Calculated properties

InScY2N4 (#65)
functional: TASK
mean electron mass: 0.34 electron masses

Cd5S2Se2Te (#44)
functional: DFT (LDA)
mean electron mass: 0.05 electron masses

K4SeTe (#166)
functional: HLE16
mean electron mass: 0.44 electron masses

half-Heusler IrTiSb
functional: DFT-r2SCAN
remark: doubtful: two programs disagree under PBEsol
mean electron mass: 0.66 electron masses